Calculated properties

Crystal  Symmetry  Theory  Result
hetaerolite (Mn<sub>2</sub>O<sub>4</sub>Zn)  -  r2SCAN+U  root-mean-square displacement of Zn along one axis at 0 K 0.041 Å; root-mean-square displacement of Mn along one axis at 0 K 0.038 Å; root-mean-square displacement of O along one axis at 0 K 0.053 Å
MoO<sub>5</sub>V  Cm  r2SCAN+U+rVV10 and HSE06  largest longitudinal component of the piezoelectric stress tensor in any direction 0.49 C m⁻²; maximum longitudinal piezoelectric strain coefficient 11.7 pC/N; maximum shear piezoelectric coefficient d 19.3 pC/N; hydrostatic piezoelectric strain coefficient (magnitude) 6.2 pC/N; largest longitudinal piezoelectric voltage constant 175 mV m/N; largest squared thickness coupling factor 3.8 %